Calculated properties

Compound & Case & Functional & Remark & Thermochemical threshold at 0 K [eV] \\
\hline
gas-phase dissociative ionization e⁻ + As(NEtMe)2(OH) → As(NEtMe)2⁺ + OH + 2 e⁻ & - & ωB97M-V//ωB97X-D3(BJ) & not checked against measurements & 9.38 \\
gas-phase dissociative ionization e⁻ + BCpMe2 → BCpMe + CH3⁺ + 2 e⁻ & - & B2GP-PLYP-D3(BJ)//ωB97X-D3(BJ) & not checked against measurements & 13.86 \\
gas-phase dissociative electron attachment e⁻ + CoCp(CO)(NMe3) → CoCp(CO)⁻ + NMe3 & - & ωB97M-V//ωB97X-D3(BJ) & not checked against measurements; a ground state's spin is unsure; spin-contaminated & -0.17 \\
gas-phase ion-pair formation e⁻ + PdCl2(cod) → PdCl(cod)⁺ + Cl⁻ + e⁻ & cod: 1,5-cyclooctadiene & B2GP-PLYP-D3(BJ)//ωB97X-D3(BJ) & not checked against measurements & 6.40 \\
gas-phase dissociative electron attachment e⁻ + Mo(CO)5(NMe3) → Mo(CO)5⁻ + NMe3 & - & r²SCAN-D4//ωB97X-D3(BJ) & not checked against measurements & -0.82 \\
gas-phase dissociative ionization e⁻ + MnCpF → MnCp⁺ + F + 2 e⁻ & - & CCSD(T)//ωB97X-D3(BJ) & not checked against measurements & 12.28 \\
the gas-phase ion-pair formation e⁻ + W(C2Me2)(CO)5 → W(CO)5⁻ + MeC≡CMe⁺ + e⁻ & C2Me2: 2-butyne & ωB97M-V//ωB97X-D3(BJ) & not checked against measurements & 8.54 \\
gas-phase ion-pair formation e⁻ + MgCp(tBu) → MgCp⁻ + tBu⁺ + e⁻ & - & B2GP-PLYP-D3(BJ)//ωB97X-D3(BJ) & not checked against measurements & 7.86 \\
gas-phase dissociative electron attachment e⁻ + LaH(NEtMe)2 → La(NEtMe)2 + H⁻ & - & B2GP-PLYP-D3(BJ)//ωB97X-D3(BJ) & not checked against measurements & 2.32 \\
gas-phase dipolar dissociation e⁻ + Fe(CO)$_4$(PF$_3$) → Fe(CO)$_3$(PF$_3$)⁻ + CO⁺ + e⁻ & - & ωB97M-V//ωB97X-D3(BJ) & not checked against measurements; the double hybrid and the other functionals disagree & 13.39 \\
gas-phase dissociative electron attachment e⁻ + ScCp2(SH) → ScCp(SH) + Cp⁻ & - & r²SCAN-D4//ωB97X-D3(BJ) & not checked against measurements & 2.56 \\
gas-phase dissociative electron attachment e⁻ + NbCl4(NHtBu) → NbCl3(NHtBu)⁻ + Cl & - & PBE0-D3(BJ)//ωB97X-D3(BJ) & not checked against measurements & 1.28 \\
the gas-phase dissociative ionization e⁻ + HfCpBr2 → HfCpBr + Br⁺ + 2 e⁻ & - & CCSD(T)//ωB97X-D3(BJ) & not checked against measurements; a ground state's spin is unsure & 16.23 \\
gas-phase ion-pair formation e⁻ + GeH(NMe2)2 → GeH(NMe2)⁻ + NMe2⁺ (rearranged) + e⁻ & - & PBE0-D3(BJ)//ωB97X-D3(BJ) & not checked against measurements & 6.84 \\
gas-phase dissociative electron attachment e⁻ + SbMe2(NHtBu) → SbMe2 + NHtBu⁻ & - & r²SCAN-D4//ωB97X-D3(BJ) & not checked against measurements & 1.69 \\
Cr(CO)$_4$⁻ + C$_2$H$_4$ channel of dissociative attachment to Cr(C$_2$H$_4$)(CO)$_4$ in the gas phase & - & r²SCAN-D4//ωB97X-D3(BJ) & not checked against measurements & -0.51 \\
the gas-phase dissociative electron attachment e⁻ + AsCl2(NiPr2) → AsCl2 + NiPr2⁻ & - & r²SCAN-D4//ωB97X-D3(BJ) & not checked against measurements & 1.63 \\
gas-phase dissociative electron attachment e⁻ + MoO2(NH2)(iPr-amd) → MoO(NH2)(iPr-amd)⁻ + O & iPr-amd: N,N'-diisopropylacetamidinato & ωB97M-V//ωB97X-D3(BJ) & not checked against measurements & 5.32 \\
appearance of Cl⁺ from gaseous LaCl$_3$(CO) under electron impact (co-products: LaCl$_2$(CO) + 2 e⁻) & - & PBE0-D3(BJ)//ωB97X-D3(BJ) & not checked against measurements & 17.68 \\
gas-phase dissociative ionization e⁻ + InCl(NMe2) → InCl + NMe2⁺ (rearranged) + 2 e⁻ & - & CCSD(T)//ωB97X-D3(BJ) & not checked against measurements & 6.23 \\
gas-phase dissociative electron attachment e⁻ + Ta(CH2SiMe3)Cl4 → TaCl4⁻ + CH2SiMe3 & - & B2GP-PLYP-D3(BJ)//ωB97X-D3(BJ) & not checked against measurements; a ground state's spin is unsure & 1.02 \\
gas-phase electron-impact dissociative ionization of Sc(tBu)Cl$_2$ to ScCl$_2$ + tBu⁺ + 2 e⁻ & - & ωB97M-V//ωB97X-D3(BJ) & not checked against measurements; unsure, as CCSD(T) disagrees & 9.19 \\
gas-phase dissociative ionization e⁻ + SnMe2(NMe2) → SnMe2 + NMe2⁺ (rearranged) + 2 e⁻ & - & r²SCAN-D4//ωB97X-D3(BJ) & not checked against measurements & 7.57 \\
gas-phase dissociative ionization e⁻ + BMe2(hfac) → BMe2 + hfac⁺ (rearranged) + 2 e⁻ & hfac: hexafluoroacetylacetonato & B2GP-PLYP-D3(BJ)//ωB97X-D3(BJ) & not checked against measurements & 15.68 \\
gas-phase dissociative electron attachment e⁻ + V(NtBu)F3 → VF3 + NtBu⁻ & - & B2GP-PLYP-D3(BJ)//ωB97X-D3(BJ) & not checked against measurements & 4.50 \\
appearance of Cl⁺ from gaseous HfCl$_4$(CO) under electron impact (co-products: HfCl$_3$(CO) + 2 e⁻) & - & CCSD(T)//ωB97X-D3(BJ) & not checked against measurements & 17.68 \\
gas-phase dissociative ionization e⁻ + Te(NH2)(NHtBu) → Te(NHtBu) + NH2⁺ + 2 e⁻ & - & PBE0-D3(BJ)//ωB97X-D3(BJ) & not checked against measurements & 13.27 \\
gas-phase dissociative ionization e⁻ + CoCp(py) → CoCp + pyridine⁺ + 2 e⁻ & py: pyridine & ωB97M-V//ωB97X-D3(BJ) & not checked against measurements & 10.49 \\
gas-phase dissociative electron attachment e⁻ + Si(OMe)3(acac) → Si(OMe)2(acac) + OCH3⁻ & acac: acetylacetonato & ωB97M-V//ωB97X-D3(BJ) & not checked against measurements & 1.56 \\
gas-phase dissociative ionization e⁻ + MgCpCl → MgCl⁺ + Cp + 2 e⁻ & - & CCSD(T)//ωB97X-D3(BJ) & not checked against measurements & 11.36 \\
the gas-phase dissociative ionization e⁻ + Rh(iPr-amd)(C2H4) → Rh(iPr-amd) + C2H4⁺ + 2 e⁻ & iPr-amd: N,N'-diisopropylacetamidinato & ωB97M-V//ωB97X-D3(BJ) & not checked against measurements; a ground state's spin is unsure; spin-contaminated & 12.04 \\
gas-phase ion-pair formation e⁻ + PtCl2(PMe3) → PtCl2⁻ + PMe3⁺ + e⁻ & - & PBE0-D3(BJ)//ωB97X-D3(BJ) & not checked against measurements & 7.25 \\